Crystal  Functional  Remark  Result
Ti(0001)/A-type sesquioxide-type La2O3(0001) stack  r²SCAN+rVV10 with HSE06 band edges  -  n-type Schottky barrier 0.94 eV
Nb(110)/Al-terminated 211 MAX-type Ti2AlC(0001) stack  r²SCAN+rVV10  -  interfacial work of separation 3.92 J m-2; work of adhesion Wad (at most 2γ_metal) 3.92 J m-2; contact angle 55 degrees; interface distance d_int 2.25 Å
monoclinic As2Te3(201) on top of cubic ZnSe(110)  r²SCAN+rVV10  -  interfacial work of separation 0.18 J m-2; shortest distance across the interface 2.81 Å; interface dipole -0.38 eV
hexagonal SrAs(10-10)/cubic CaSe(100) heterostructure  r²SCAN+rVV10 with HSE06 band edges  -  barrier height for holes going from SrAs to CaSe 1.34 eV; barrier height for electrons going from CaSe to SrAs -0.93 eV
Al0.375Ga0.625Sb/Al0.0625Ga0.9375Sb on InAs(001)  HSE06+SOC  -  barrier height for electrons going from Al0.375Ga0.625Sb to Al0.0625Ga0.9375Sb -0.277 eV; barrier height for holes going from Al0.375Ga0.625Sb to Al0.0625Ga0.9375Sb -0.135 eV; theoretical Eg(Al0.375Ga0.625Sb) 1.064 eV; theoretical Eg(Al0.0625Ga0.9375Sb) 0.652 eV
β-Ga2O3(-201) covered by PtZn  r²SCAN  -  specific interfacial energy 1.55 J m-2
GaSb(001) covered by NiSi2  r²SCAN with HSE06 band edges  this method failed a lab check: a barrier's change between two contacts on one III–V crystal; this method failed a lab check: a barrier's change between two nitrides or other such compounds on Si or Ge  n-type Schottky barrier 0.40 eV; p-type Schottky barrier 0.14 eV
P63cm YInO3(11-20) on Cmc21 HfGeTe4(010)  r²SCAN+rVV10 with HSE06 band edges  -  barrier height for holes going from YInO3 to HfGeTe4 -1.90 eV; barrier height for electrons going from HfGeTe4 to YInO3 1.02 eV
Si(110) covered by PtAl2  r²SCAN  -  specific interfacial energy 0.94 J m-2
tetragonal TiAl3(112) contact on orthorhombic Ca2Ga2O5(010)  r²SCAN+rVV10 with HSE06 band edges  this method failed a lab check: a barrier's change between two metals on one substrate  n-type Schottky barrier 0.32 eV; p-type Schottky barrier 3.68 eV
LaScO3/Ba0.5Pb0.5ZrO3 on Ba0.5Pb0.5ZrO3(001)  a dielectric-dependent hybrid+SOC  this method failed a lab check: barrier for electrons  barrier height for electrons going from LaScO3 to Ba0.5Pb0.5ZrO3 -1.203 eV
B2 NdHg(100) on top of orthorhombic ZnAs(010)  r²SCAN+rVV10  -  shortest distance across the interface 2.89 Å; interface dipole -1.12 eV
Ge/In0.3125Al0.6875As0.5625P0.4375 heterostructure, coherently strained to (110)-oriented Ge  HSE06+SOC  -  barrier height for holes going from Ge to In0.3125Al0.6875As0.5625P0.4375 1.076 eV; theoretical Eg(Ge) 0.716 eV; theoretical Eg(In0.3125Al0.6875As0.5625P0.4375) 1.864 eV
Fm-3m Ca(110) on Pnma LaCrO3(100)  r²SCAN+rVV10 with HSE06 band edges  this method failed a lab check: a barrier's change between two metals on one substrate  n-type Schottky barrier 1.15 eV; p-type Schottky barrier 3.26 eV
Si(111) covered by TaPd2  r²SCAN  -  specific interfacial energy -0.14 J m-2
C49 HfGe2(010) contact on tetragonal Ba2CaWO6(110)  r²SCAN+rVV10 with HSE06 band edges  this method failed a lab check: a barrier's change between two metals on one substrate  n-type Schottky barrier 0.67 eV; p-type Schottky barrier 3.57 eV
Pd(001)/Ti-terminated tetragonal perovskite-type PbTiO3(100) stack  r²SCAN+rVV10  this method failed a lab check: a work of adhesion's change between two substrates  interfacial work of separation 1.43 J m-2; work of adhesion Wad (at most 2γ_metal) 1.43 J m-2; contact angle 109 degrees
cubic ScAl3(100) contact on rhombohedral NaRhO2(10-14)  r²SCAN+rVV10 with HSE06 band edges  this method failed a lab check: a barrier's change between two metals on one substrate  n-type Schottky barrier 1.50 eV; p-type Schottky barrier 1.75 eV
Sn(100)/rock salt-type NbC(110) stack  r²SCAN+rVV10  -  interfacial work of separation 2.22 J m-2; work of adhesion Wad (at most 2γ_metal) 1.19 J m-2; contact angle 0 degrees; interface distance d_int 2.30 Å
CuAu-type NbIr(100) contact on monoclinic La2Si2O7(011)  r²SCAN+rVV10 with HSE06 band edges  this method failed a lab check: a barrier's change between two metals on one substrate  n-type Schottky barrier 2.24 eV; p-type Schottky barrier 4.71 eV
orthorhombic SrSn(010) on top of InSe(0001) (P-6m2)  r²SCAN+rVV10  -  shortest distance across the interface 3.12 Å; interface dipole -2.23 eV
cubic GaAs(110)/cubic ZnS(110) heterostructure  r²SCAN+rVV10 with HSE06 band edges  -  barrier height for holes going from GaAs to ZnS 1.69 eV; barrier height for electrons going from ZnS to GaAs -0.40 eV
trigonal NiTe2(0001) on top of tetragonal Sr2TiO4(001)  r²SCAN+rVV10  -  shortest distance across the interface 3.08 Å; interface dipole 1.14 eV
GaN(000-1) covered by Be5Au  r²SCAN with HSE06 band edges  this method failed its lab check  n-type Schottky barrier 1.84 eV; p-type Schottky barrier 1.31 eV